Simulation summary

- SrSnO3 (strontium tin oxide) (space group No. 74), Rh_Sn center, 25% Rh: PBEsol net μ_spin per cell 1 Bohr magnetons, largest single-site spin moment (m_max) 0.522 Bohr magnetons
- CdZn2SSe2 (space group No. 119), neutral H_i center, 30-atom cell: r2SCAN net μ_spin per cell 1 Bohr magnetons, largest single-site spin moment (m_max) 0.148 Bohr magnetons
- Ti-Mn-Pt-Al compound TiMnPtAl (space group No. 216), Ag_Pt center, 1 in 8: PBEsol (remark: doubtful) net μ_spin per cell 0.407 Bohr magnetons, largest single-site spin moment (m_max) 0.069 Bohr magnetons
- L12 Fe3Ga (space group No. 221), Hg_Ga center, 25% Hg: HSE06 net μ_spin per cell 33.92 Bohr magnetons, largest single-site spin moment (m_max) 3.046 Bohr magnetons